With HSE06 + transition-state theory with r²SCAN prefactors, we obtain for V_O defect in amorphous In-Ga-Zn oxide, In/Ga/Zn = 4/2/3 (168-atom sample no. 2) (remark: a learned potential made the glass; not checked against measurements) a log10 D (cm²/s) at 100 °C, q = +2 of -17.0, a log10 D (cm²/s) at 200 °C, q = +2 of -13.6, a log10 D (cm²/s) at 300 °C, q = +2 of -11.4 and a log10 D (cm²/s) at 400 °C, q = +2 of -9.9. With r²SCAN + transition-state theory, we obtain for interstitial H in amorphous InGaZnO4 (mean over samples) (remark: a learned potential made the glass; the activation energy is too high, to judge by measurements) a log10 D_eff [cm²/s] (T = 100 °C, E_F = CBM, trapping at q = -1) of -18.2, a log10 D_eff [cm²/s] (T = 200 °C, E_F = CBM, trapping at q = -1) of -14.7, a log10 D_eff [cm²/s] (T = 300 °C, E_F = CBM, trapping at q = -1) of -12.4 and a log10 D_eff [cm²/s] (T = 400 °C, E_F = CBM, trapping at q = -1) of -10.8. With HISS + transition-state theory with r²SCAN prefactors, we obtain for amorphous gallium zinc oxide (Ga:Zn = 5:1 in atomic ratio) with interstitial hydrogen (174-atom sample no. 5) (remark: a learned potential made the glass; the activation energy is too high, to judge by measurements) a log10 D_eff [cm²/s] (T = 100 °C, E_F = CBM, trapping at q = -1) of -27.3, a log10 D_eff [cm²/s] (T = 200 °C, E_F = CBM, trapping at q = -1) of -21.9, a log10 D_eff [cm²/s] (T = 300 °C, E_F = CBM, trapping at q = -1) of -18.3 and a log10 D_eff [cm²/s] (T = 400 °C, E_F = CBM, trapping at q = -1) of -15.8. Calculations on interstitial H in amorphous Ga-Zn oxide (Ga:Zn = 1:1) (162-atom sample no. 5) with DD-PBE0 + transition-state theory with r²SCAN prefactors (remark: a learned potential made the glass; the activation energy is too high, to judge by measurements) yield a log10 D (cm²/s) at 100 °C, q = +1 of -15.7, a log10 D (cm²/s) at 200 °C, q = +1 of -12.9, a log10 D (cm²/s) at 300 °C, q = +1 of -11.0 and a log10 D (cm²/s) at 400 °C, q = +1 of -9.7. With DD-PBE0 + transition-state theory with r²SCAN prefactors, we obtain for V_O defect in amorphous In-Ga-Zn oxide, In/Ga/Zn = 1/1/2 (162-atom sample no. 2) (remark: a learned potential made the glass; not checked against measurements) a log10 D_eff [cm²/s] (T = 100 °C, E_F = CBM, trapping at q = 0) of -26.1, a log10 D_eff [cm²/s] (T = 200 °C, E_F = CBM, trapping at q = 0) of -20.6, a log10 D_eff [cm²/s] (T = 300 °C, E_F = CBM, trapping at q = 0) of -17.0 and a log10 D_eff [cm²/s] (T = 400 °C, E_F = CBM, trapping at q = 0) of -14.5. Calculations on interstitial H in amorphous In-Ga oxide (In:Ga = 2:1) (180-atom sample no. 3) with HISS + transition-state theory with r²SCAN prefactors (remark: a learned potential made the glass; the activation energy is too high, to judge by measurements) yield a log10 D (cm²/s) at 100 °C, q = +1 of -21.8, a log10 D (cm²/s) at 200 °C, q = +1 of -17.4, a log10 D (cm²/s) at 300 °C, q = +1 of -14.5 and a log10 D (cm²/s) at 400 °C, q = +1 of -12.5. With DD-PBE0 + transition-state theory with r²SCAN prefactors, we obtain for amorphous gallium zinc oxide (Ga:Zn = 1:5 in atomic ratio) with interstitial hydrogen (150-atom sample no. 3) (remark: a learned potential made the glass; the activation energy is too high, to judge by measurements) a log10 D (cm²/s) at 100 °C, q = +1 of -15.1, a log10 D (cm²/s) at 200 °C, q = +1 of -12.1, a log10 D (cm²/s) at 300 °C, q = +1 of -10.3 and a log10 D (cm²/s) at 400 °C, q = +1 of -9.0. With DD-PBE0 + transition-state theory with r²SCAN prefactors, we obtain for an O vacancy in amorphous Ga-Zn oxide (Ga:Zn = 2:1) (168-atom sample no. 7) (remark: a learned potential made the glass; not checked against measurements; corrected for the glass's own relaxation) a log10 D (cm²/s) at 100 °C, q = +2 of -26.9, a log10 D (cm²/s) at 200 °C, q = +2 of -21.5, a log10 D (cm²/s) at 300 °C, q = +2 of -18.0 and a log10 D (cm²/s) at 400 °C, q = +2 of -15.6. With r²SCAN + transition-state theory, we obtain for interstitial H in amorphous In-Zn oxide (In:Zn = 1:5) (150-atom sample no. 4) (remark: a learned potential made the glass; the activation energy is too high, to judge by measurements) a log10 D (cm²/s) at 100 °C, q = +1 of -16.1, a log10 D (cm²/s) at 200 °C, q = +1 of -13.3, a log10 D (cm²/s) at 300 °C, q = +1 of -11.5 and a log10 D (cm²/s) at 400 °C, q = +1 of -10.3. Calculations on a-In-Ga-Zn-O (In:Ga:Zn = 2:1:2) containing an H_i defect (161-atom sample no. 6) with DD-PBE0 + transition-state theory with r²SCAN prefactors (remark: a learned potential made the glass; the activation energy is too high, to judge by measurements) yield a log10 D (cm²/s) at 100 °C, q = +1 of -19.7, a log10 D (cm²/s) at 200 °C, q = +1 of -15.9, a log10 D (cm²/s) at 300 °C, q = +1 of -13.4 and a log10 D (cm²/s) at 400 °C, q = +1 of -11.6. With DD-PBE0 + transition-state theory with r²SCAN prefactors, we obtain for an O vacancy in amorphous In-Zn oxide (In:Zn = 2:1) (mean over samples) (remark: a learned potential made the glass; not checked against measurements) a log10 D_eff [cm²/s] (T = 100 °C, E_F = CBM, trapping at q = 0) of -16.0, a log10 D_eff [cm²/s] (T = 200 °C, E_F = CBM, trapping at q = 0) of -12.8, a log10 D_eff [cm²/s] (T = 300 °C, E_F = CBM, trapping at q = 0) of -10.7 and a log10 D_eff [cm²/s] (T = 400 °C, E_F = CBM, trapping at q = 0) of -9.3. Calculations on oxygen vacancy (V_O) in amorphous indium gallium oxide with In:Ga = 1:1 (180-atom sample no. 6) with HISS + transition-state theory with r²SCAN prefactors (remark: a learned potential made the glass; not checked against measurements) yield a log10 D_eff [cm²/s] (T = 100 °C, E_F = CBM, trapping at q = 0) of -23.4, a log10 D_eff [cm²/s] (T = 200 °C, E_F = CBM, trapping at q = 0) of -18.7, a log10 D_eff [cm²/s] (T = 300 °C, E_F = CBM, trapping at q = 0) of -15.6 and a log10 D_eff [cm²/s] (T = 400 °C, E_F = CBM, trapping at q = 0) of -13.4. Calculations on V_O defect in amorphous In-Ga-Zn oxide, In/Ga/Zn = 1/3/6 (154-atom sample no. 1) with HISS + transition-state theory with r²SCAN prefactors (remark: a learned potential made the glass; not checked against measurements) yield a log10 D (cm²/s) at 100 °C, q = +2 of -28.3, a log10 D (cm²/s) at 200 °C, q = +2 of -22.5, a log10 D (cm²/s) at 300 °C, q = +2 of -18.8 and a log10 D (cm²/s) at 400 °C, q = +2 of -16.2. Calculations on amorphous indium gallium oxide (In:Ga = 1:2 in atomic ratio) with interstitial hydrogen (180-atom sample no. 2) with DD-PBE0 + transition-state theory with r²SCAN prefactors (remark: a learned potential made the glass; the activation energy is too high, to judge by measurements) yield a log10 D_eff [cm²/s] (T = 100 °C, E_F = CBM, trapping at q = -1) of -21.7, a log10 D_eff [cm²/s] (T = 200 °C, E_F = CBM, trapping at q = -1) of -17.2, a log10 D_eff [cm²/s] (T = 300 °C, E_F = CBM, trapping at q = -1) of -14.2 and a log10 D_eff [cm²/s] (T = 400 °C, E_F = CBM, trapping at q = -1) of -12.1. With DD-PBE0 + transition-state theory with r²SCAN prefactors, we obtain for V_O defect in amorphous In-Ga-Zn oxide, In/Ga/Zn = 2/3/1 (174-atom sample no. 8) (remark: a learned potential made the glass; not checked against measurements; corrected for the glass's own relaxation) a log10 D (cm²/s) at 100 °C, q = +2 of -16.7, a log10 D (cm²/s) at 200 °C, q = +2 of -13.6, a log10 D (cm²/s) at 300 °C, q = +2 of -11.6 and a log10 D (cm²/s) at 400 °C, q = +2 of -10.2.